Calculated properties

When a Ga atom (bonded to 4 O at 1.78 to 1.86 Å) in amorphous oxide with a metal composition of In:Ga:Zn = 2:1:2 (defect-free, quenched sample 4) is calculated with r²SCAN with semicore states (remark: such values missed their lab check; a learned potential made the glass), the quadrupole interaction constant C_Q of the ⁷¹Ga nucleus is -17.1 MHz. We ran r²SCAN+rVV10 on H2O adsorbed on a full inhibitor layer of butanethiol (bound by BuSH + OH* → C4H9S* + H2O; 3.1 per nm²) on OH-terminated amorphous Ta₂O₅ (4.7 OH nm⁻²) (1.27 nm² cell) (remark: one patch of a glass that a learned potential made; the slab has a lower form) and found that its μ_cell(after adsorption) − μ_cell(before adsorption), positive for the positive end outward is -0.04 e Å, its zero-point energy (ZPE) contribution to the adsorption energy is 0.09 eV and its adsorption entropy from harmonic vibrational frequencies at 250 °C and 1 bar is -157 J/(mol K). We ran LDA on rescaled PBEsol geometries on the step edge parallel to [12̄10] (vicinal tilt toward (101̄0)) between (101̄1) terraces of Ru [P6₃/mmc] (unreconstructed, terrace ending in a close pair of planes, one layer high, from the vicinal (20-21) surface with terraces 8.5 Å wide, lowest-energy edge termination in PBEsol, whose least coordinated atom is Ru with 8 neighbours) (remark: such dipoles came out smaller than the few measured ones) and found that its dipole moment per step-edge period μ_step (positive for a work function decrease) is 0.056 D. We ran HSE06 on r²SCAN geometries on an H atom (neighbours Ga at 1.54 Å (which has 3 O), In at 2.32 Å (6 O); nearest O at 2.41 and 2.46 Å) at interstitial H (charge -1; as H on metal; nearest metals Ga at 1.5 Å, In at 2.3 Å, In at 2.9 Å, In at 3.1 Å and In at 3.3 Å) in amorphous In-Ga-Zn oxide (In:Ga:Zn = 2:1:1) (remark: such values missed their lab check, which had only other elements; a learned potential made the glass; usually not the lowest form at this charge; includes a lasting rearrangement of the glass) and found that its ²H QCC (C_Q) is 0.083 MHz and its η (EFG) is 0.18. When an ordered monolayer of the silanetriol C12H25F3O3Si (O-H* + R-Si(OH)3 → O-Si(OH)2R* + H2O, R = 12,12,12-trifluorododecyl) on (0001) face of α-quartz (SiO₂) carrying 9.7 geminal silanol groups per square nanometre (3.25 molecules per nm², 2 per cell) is calculated with optB88-vdW on rev-vdW-DF2 geometries (remark: this kind of calculation missed its lab check; such changes were mostly too negative; the silanes aren't cross-linked), the ΔΦ (vacuum level shift, no band bending) is 1.32 eV. We ran DFT-HSE06 on CsCu₄S₃ [P4/mmm] (r2SCAN structure) and found that its mean Fermi velocity v_F is 3.48 ×10⁵ m/s. When the fragmentation of gaseous ReO₂Cl₃⁺ to ReOCl₃⁺ and a neutral O atom is calculated with ωB97M-V//ωB97X-D3(BJ) (remark: not checked against measurements), the 0 K dissociation energy is 2.79 eV. We ran LC-ωPBE-D3(BJ)/SMD//B3LYP-D4 on the aqueous cleavage of the Si-Si bond of Si(OSiH3)(SiH3)2-SiH3 (a cluster model of silicon under its native oxide) by HF2⁻ (3 further explicit waters, etchant at 1 mol/L, an alternative to the lowest path found, direct path with no adduct) (remark: this method missed its lab check) and found that its Gibbs energy of activation at 25 °C taken as the largest increase from the reactants or any preceding minimum is 124.2 kJ mol⁻¹. When La-doped wurtzite Ga₀.₇₅Sc₀.₂₅N with La on 2.08% of cation sites (stress-free, one quasi-random Ga35Sc12LaN48 cell, single domain) is calculated with DFT-HSE06 (remark: not checked against measurements), the piezoelectric coefficient e33 is 1.51 C/m², the piezoelectric coefficient e31 is -0.49 C/m², the piezoelectric coefficient e15 is -0.29 C/m² and the thin-film piezoelectric stress constant e31,f (clamped) is -1.16 C/m². We ran DFT-PBEsol on perovskite BaTiO3 with 2 Y for Ba and 1 Ba vacancy in 8 formula units (lowest arrangement found, stress-free, space group P4mm, pseudocubic axes a ≤ b ≤ c, single domain at 0 K and fixed strain) (remark: the same calculation in r2SCAN+rVV10 missed its lab check; functionals give different forms of the perovskite cell; the cell is polar, so this may be a frozen ferroelectric's response) and found that its average static dielectric constant is 40.7, its static κ along the a axis is 52.6, its static permittivity in the b direction is 52.6 and its c-axis static dielectric constant is 16.8. When the gas-phase ion-pair formation e⁻ + InMe3(NHMe2) → InMe3⁻ + HNMe2⁺ + e⁻ is calculated with r²SCAN-D4//ωB97X-D3(BJ) (remark: not checked against measurements), the reaction threshold energy from thermochemistry at 0 K is 8.40 eV. When a P atom (bonded to 3 Cl, and to Ru of the surface) of intact adsorbed PCl3 on bare RuAl(110) (coverage 1.00 per nm²) is calculated with PBEsol ΔSCF on r²SCAN+rVV10 geometries (remark: not checked against measurements; at best metastable, as a reacted form is lower), the P 2p3/2 chemical shift from phosphorus bonded to 3 Cl in the free PCl₃ molecule, vacuum-referenced by adding the adsorbate-free surface's work function is -3.44 eV. We ran PBEsol on r²SCAN geometries on Na on Cd's site at the coherent twin boundary on (111) in CdTe [F-43m] (a rotation twin, charge -1) (remark: not checked against measurements) and found that its dopant segregation energy at the site closest to the fault plane, taken from the side of the polar fault with the lower dopant energy, negative values meaning segregation is favored is -0.013 eV. We ran LAK on r²SCAN geometries on an O atom (bonded to 1 In and 3 Ga; 3.98 Å from the defect) at an O vacancy (charge 0; the missing O was bonded to 2 In and 1 Ga; nearest metals In at 1.5 Å, In at 1.8 Å, Ga at 1.9 Å, Ga at 3.5 Å and In at 3.6 Å) in non-crystalline In-Ga oxide of metal composition In:Ga = 2:1 (remark: such values missed their lab check; a learned potential made the glass) and found that its ¹⁷O quadrupole coupling constant (C_Q) is 2.31 MHz. When B migration by the interstitial mechanism in OsAl [Pm-3m] is calculated with r²SCAN + harmonic transition-state theory (remark: not checked against measurements), the log₁₀[D(100 °C)/(m² s⁻¹)] is -30.0, the log₁₀[D(400 °C)/(m² s⁻¹)] is -19.1, the log₁₀[D(800 °C)/(m² s⁻¹)] is -14.0, the diffusion activation energy Q (from the slope of the Arrhenius plot at 400 °C) is 1.82 eV and the log10 D_0 (D_0 in m²/s, T = 400 °C) is -5.5. When interstitial N in diamond-cubic Ge [Fd-3m] is calculated with DD-RSH-CAM, the nearest-neighbor N-Ge distance (charge state -1) is 1.76 angstrom. When O-doped Σ9 (221)[11̄0] symmetric tilt grain boundary in bcc Mo (one solute atom per 0.89 nm²) is calculated with DFT-r2SCAN (remark: this method missed its lab check), the E_seg,min (from a bulk Mo interstitial site, negative if bound) is -2.85 eV. When a nonpolar o-phase (Pbcn) Hf₀.₅Zr₀.₅O₂ (111) film with 5 layers of metal ions and vacuum on both sides (indexed on a 4.9 × 5.7 × 5.2 Å cell, Hf and Zr in alternate planes, with 4 H2O taken up on each face per 48 Å² cell) is calculated with r²SCAN+rVV10 (remark: not checked against measurements), the formation energy relative to monoclinic P21/c bulk and gas-phase H₂O at 0 K is 41.4 meV per cation and the parent bulk phase energy with the monoclinic (P21/c) bulk set to zero is 131.9 meV per cation. We ran r²SCAN-D4//ωB97X-D3(BJ) on the gas-phase reaction Hf(CH3O)3Cp + SiF(OH)(OSiH3)2 → Hf(OSiF(OSiH3)2)(CH3O)2Cp + CH3OH (second reactant: a molecular model of a silanol beside a fluoride; surface modeled: silica) (remark: not checked against measurements; the saddle lies below the separated products) and found that its enthalpy barrier at 298 K with respect to the free reactants on the singlet potential energy surface is -55.2 kJ mol⁻¹. We ran harmonic transition-state theory on optB88-vdW//rev-vdW-DF2 on the Ir(CH₂CHCH)* → Ir* + CH₂CHCH* step on aluminum/iridium-terminated IrAl(110) (remark: the same calculation in rev-vdW-DF2 missed its lab check on barriers) and found that its lg(k_fwd/s⁻¹) at 200 °C is 0.3, its lg(k_fwd/s⁻¹) at 300 °C is 2.6, its lg(k_fwd/s⁻¹) at 400 °C is 4.2 and its log10 of the reverse rate coefficient in s⁻¹ per surface site at 300 °C, for unit coverages of the reacting species is 9.5. We ran HSE06 on r²SCAN geometries on a Zn atom (neighbours O at 1.86, 1.98 and 2.05 Å; nearest metal Ga at 2.76 Å; 1.9 Å from the defect) at an O vacancy (charge +1; the missing O was bonded to 2 Ga and 1 Zn; nearest metals Ga at 1.7 Å, Zn at 1.9 Å, In at 2.8 Å, Ga at 2.8 Å and In at 3.4 Å) in a-InGaZnO₄ (remark: a learned potential made the glass; this form is never the stable one in HSE06) and found that its site-projected s spin magnetisation (PAW sphere) is 0.030 electrons, its p component of the local spin magnetization in the PAW sphere is 0.044 electrons and its d-projected spin population within the atomic PAW sphere is 0.020 electrons. We ran LAK + Landauer transport on the bcc Mo(110) / δ-Ni2Si(010) junction (listed from the bottom up, matched at 9:2 surface cells, strained by up to 2.4%, each crystal's close-packed rows turned from the last one's by 6°) (remark: the same calculation in r2SCAN missed its lab check on sharp joins of pure metals; an idealized interface) and found that its RA product is 1.96 fΩ m², its R̄ (incident from bottom Mo) is 70.5 %, its R̄ for electrons incident from the upper Ni₂Si is 53.8 % and its Landauer conductance per unit area is 0.3172 ×10¹⁵ S/m². When a Zn atom (bonded to 4 O at 1.89 to 2.04 Å) in non-crystalline In-Zn oxide of metal composition In:Zn = 1:2 (defect-free, quenched sample 1) is calculated with DFT-r2SCAN (remark: such values missed their lab check; a learned potential made the glass), the nuclear quadrupole coupling constant C_Q of ⁶⁷Zn is -18.1 MHz and the η (EFG) is 0.87. We ran r²SCAN+rVV10//rev-vdW-DF2 on AlHCl(a) → AlCl(a) + H(a) on the Ir(111) facet (remark: the same calculation in rev-vdW-DF2 missed its lab check; a bond is so stretched that an adsorbate may be little more than its pieces) and found that its E_a from the adsorbed reactant is 0.19 eV.